Calculated properties

## wurtzite GaN with Mg on 16.7% of the cation sites and Si on 16.7% of the cation sites, (0001) film at -2% biaxial strain, one quasi-random Ga32Mg8Si8N48 cell, lowest unconstrained path found for polarization reversal in 48 formula units
DFT (r2SCAN) results
remark: not checked against measurements
energy barrier for polarization reversal: 107.3 meV per formula unit

## orthorhombic Pca2₁ Hf0.5Zr0.5O2, uniform cation-plane-crossing switching path through Pbcm (oxygen crosses), (011) film, ε_biax = +1%, one quasirandom Hf16Zr16O64 cell
r2SCAN+rVV10 results
remark: not checked against measurements
energy barrier for polarization reversal: 149.8 meV per formula unit
c-axis spontaneous polarization, half the polarization change on switching: 68.6 μC cm⁻²
OOP spontaneous polarization: 48.0 μC cm⁻²

## non-centrosymmetric orthorhombic Pca21 Hf0.5Zr0.5O2 with Se on 6.25% of the anion positions, stress-free, one SQS (Hf16Zr16O60Se4), homogeneous switching, polar layers become spacers and spacers become polar
DFT-PBEsol results
remark: not checked against measurements
energy barrier for polarization reversal: 123.2 meV per formula unit
energy of the switched state relative to the initial state, with the dopant sites unchanged: 73.9 meV per formula unit
c-axis spontaneous polarization, half the polarization change on switching: 51.7 μC cm⁻²

## polar Pca2₁ Hf0.5Zr0.5O2 containing Er on 6.25% of cation sites together with compensating O-site vacancies on 1.56% of O sites, uniform switching through the tetragonal structure, (111) film, ε_biax = -2%, one quasirandom Hf15Zr15Er2O63 cell
DFT-PBEsol results
remark: not checked against measurements
energy barrier for polarization reversal: 40.9 meV per formula unit
energy of the switched state relative to the initial state, with the dopant sites unchanged: 16.4 meV per formula unit
c-axis spontaneous polarization, half the polarization change on switching: 52.6 μC cm⁻²

## Na and Ga co-doped wurtzite ZnO (16.7% and 16.7% of cation sites, respectively), unstressed, one Zn32Na8Ga8O48 SQS, uniform polarity inversion across the flat-layer hexagonal state
r2SCAN+rVV10 results
remark: not checked against measurements
energy barrier for polarization reversal: 62.0 meV per formula unit
energy of the switched state relative to the initial state, with the dopant sites unchanged: -4.3 meV per formula unit
c-axis spontaneous polarization, half the polarization change on switching: 82.2 μC cm⁻²

## Li and P co-doped wurtzite GaN (12.5% and 12.5% of cation sites, respectively), no applied stress, one quasirandom Ga36Li6P6N48 supercell, lowest-energy route found for polarity inversion of 48 f.u., path unconstrained
DFT (LDA) results
remark: not checked against measurements
energy barrier for polarization reversal: 89.6 meV per formula unit

## cation-deficient wurtzite ZnO with 4.17% of cation sites vacant to compensate In on 8.33% of cation sites, unstressed, one Zn42In4O48 SQS, uniform polarity inversion across the flat-layer hexagonal state
DFT (r2SCAN) results
remark: not checked against measurements
energy barrier for polarization reversal: 76.9 meV per formula unit
energy of the switched state relative to the initial state, with the dopant sites unchanged: -4.7 meV per formula unit
c-axis spontaneous polarization, half the polarization change on switching: 77.5 μC cm⁻²

## polar orthorhombic (Pca21) Hf0.25Zr0.75O2 with Ga on 6.25% of the cation sites and compensating vacancies on 1.56% of the O sites, stress-free, one quasi-random Zr23Hf7Ga2O63 cell, uniform polarization reversal with oxygen crossing the cation planes, through Pbcm
r2SCAN+rVV10 results
remark: not checked against measurements
energy barrier for polarization reversal: 130.4 meV per formula unit
energy of the switched state relative to the initial state, with the dopant sites unchanged: 8.2 meV per formula unit
c-axis spontaneous polarization, half the polarization change on switching: 71.8 μC cm⁻²

## polar orthorhombic (Pca21) ZrO2 with Zn on 3.12% of the cation sites and Mo on 3.12% of the cation sites, stress-free, one quasi-random Zr30ZnMoO64 cell, uniform polarization reversal through the tetragonal structure
HSE06 on r2SCAN+rVV10 geometries results
remark: not checked against measurements
energy barrier for polarization reversal: 19.8 meV per formula unit

## polar o-HfO2 co-doped on the cation sublattice with Mg (6.25%) and W (6.25%), no applied stress, one quasirandom Hf28Mg2W2O64 supercell, lowest-energy route found for polarity inversion of 32 f.u., path unconstrained
HSE06 on r2SCAN+rVV10 geometries results
remark: not checked against measurements
energy barrier for polarization reversal: 41.6 meV per formula unit

## polar orthorhombic (Pca21) ZrO2 with La on 6.25% of the cation sites and W on 3.12% of the cation sites, stress-free, one quasi-random Zr29La2WO64 cell, uniform polarization reversal with oxygen crossing the cation planes, through Pbcm
DFT (LDA) results
remark: not checked against measurements
energy barrier for polarization reversal: 123.4 meV per formula unit
energy of the switched state relative to the initial state, with the dopant sites unchanged: 1.8 meV per formula unit
c-axis spontaneous polarization, half the polarization change on switching: 66.9 μC cm⁻²

## Mg and Ti co-doped wurtzite AlN (16.7% and 16.7% of cation sites, respectively), -1% biaxially strained (0001) film, disorder represented by a single Al32Mg8Ti8N48 SQS, concerted polarization flip through the flat-layered hexagonal structure
r2SCAN+rVV10 results
remark: not checked against measurements
energy barrier for polarization reversal: 327.6 meV per formula unit
energy of the switched state relative to the initial state, with the dopant sites unchanged: -1.2 meV per formula unit
c-axis spontaneous polarization, half the polarization change on switching: 129.8 μC cm⁻²

## polar orthorhombic (Pca21) Hf0.5Zr0.5O2 with N on 3.12% of the anion sites and compensating vacancies on 1.56% of the O sites, (001) film at -2% biaxial strain, one quasi-random Hf16Zr16O61N2 cell, uniform polarization reversal with the polar and spacer layers swapping roles
DFT (LDA) results
remark: not checked against measurements
energy barrier for polarization reversal: 65.3 meV per formula unit
energy of the switched state relative to the initial state, with the dopant sites unchanged: 41.9 meV per formula unit
c-axis spontaneous polarization, half the polarization change on switching: 58.9 μC cm⁻²

## Zn and Ti co-doped wurtzite AlN (16.7% and 16.7% of cation sites, respectively), +1% biaxially strained (0001) film, disorder represented by a single Al32Zn8Ti8N48 SQS, concerted polarization flip through the flat-layered hexagonal structure
HSE06 on r2SCAN+rVV10 geometries results
remark: not checked against measurements
energy barrier for polarization reversal: 265.8 meV per formula unit

## polar o-HfO2 co-doped on the cation sublattice with Y (3.12%) and P (3.12%), zero stress, single Hf30YPO64 SQS, homogeneous polarization switching via Pbcm, O ions crossing the cation planes
HSE06 on r2SCAN+rVV10 geometries results
remark: not checked against measurements
energy barrier for polarization reversal: 202.7 meV per formula unit

## Zn and Ge co-doped wurtzite GaN (12.5% and 12.5% of cation sites, respectively), unstressed, one Ga36Zn6Ge6N48 SQS, uniform polarity inversion across the flat-layer hexagonal state
HSE06 on r2SCAN+rVV10 geometries results
remark: not checked against measurements
energy barrier for polarization reversal: 453.7 meV per formula unit

## wurtzite Al0.75Sc0.25N with Mg on 2.08% of the cation sites and Hf on 2.08% of the cation sites, stress-free, one quasi-random Al34Sc12HfMgN48 cell, lowest unconstrained path found for polarization reversal in 48 formula units
DFT-PBEsol results
remark: not checked against measurements
energy barrier for polarization reversal: 66.3 meV per formula unit

## Al0.75Sc0.25N:As (wurtzite, 2.08% of anion sites substituted), no applied stress, one quasirandom Al36Sc12N47As supercell, lowest-energy route found for polarity inversion of 48 f.u., path unconstrained
DFT (r2SCAN) results
remark: not checked against measurements
energy barrier for polarization reversal: 65.6 meV per formula unit

## Pca2_1 Hf0.5Zr0.5O2:(La,Ce) with 6.25% La and 3.12% Ce on the cation sublattice and 1.56% charge-compensating V_O on the O sublattice, zero stress, single Zr15Hf14La2CeO63 SQS, homogeneous polarization switching via Pbcm, O ions crossing the cation planes
r2SCAN+rVV10 results
remark: not checked against measurements
energy barrier for polarization reversal: 136.8 meV per formula unit
energy of the switched state relative to the initial state, with the dopant sites unchanged: 0.2 meV per formula unit
c-axis spontaneous polarization, half the polarization change on switching: 68.6 μC cm⁻²

## Zn and Hf co-doped wurtzite AlN (16.7% and 16.7% of cation sites, respectively), (0001) film, biaxial strain ε = -2%, one Al32Zn8Hf8N48 quasirandom cell, lowest-lying unconstrained +P to −P path found, 48 f.u.
HSE06 on r2SCAN+rVV10 geometries results
remark: not checked against measurements
energy barrier for polarization reversal: 68.2 meV per formula unit

## polar orthorhombic (Pca21) ZrO2 with Ba on 6.25% of the cation sites and compensating vacancies on 3.12% of the O sites, (001) film at -2% biaxial strain, one quasi-random Zr30Ba2O62 cell, uniform polarization reversal with oxygen crossing the cation planes, through Pbcm
DFT (r2SCAN) results
remark: not checked against measurements
energy barrier for polarization reversal: 108.7 meV per formula unit
energy of the switched state relative to the initial state, with the dopant sites unchanged: 0.1 meV per formula unit
c-axis spontaneous polarization, half the polarization change on switching: 58.3 μC cm⁻²

## polar Pca2₁ HfO2 containing Mg on 6.25% of cation sites together with compensating O-site vacancies on 3.12% of O sites, (111) film, biaxial strain ε = -2%, one Hf30Mg2O62 quasirandom cell, lowest-lying unconstrained +P to −P path found, 32 f.u.
r2SCAN+rVV10 results
remark: not checked against measurements
energy barrier for polarization reversal: 20.4 meV per formula unit

## Be and Si co-doped wurtzite AlN (25% and 25% of cation sites, respectively), unstressed, one Al24Be12Si12N48 SQS, uniform polarity inversion across the flat-layer hexagonal state
r2SCAN+rVV10 results
remark: not checked against measurements
energy barrier for polarization reversal: 365.9 meV per formula unit
energy of the switched state relative to the initial state, with the dopant sites unchanged: 1.9 meV per formula unit
c-axis spontaneous polarization, half the polarization change on switching: 147.1 μC cm⁻²

## polar Pca2₁ ZrO2 containing Zn on 3.12% of cation sites together with compensating O-site vacancies on 1.56% of O sites, film orientation (111), biaxial strain 0%, one Zr31ZnO63 SQS, switching path: uniform, polar ↔ spacer layer swap
HSE06 on r2SCAN+rVV10 geometries results
remark: not checked against measurements
energy barrier for polarization reversal: 38.0 meV per formula unit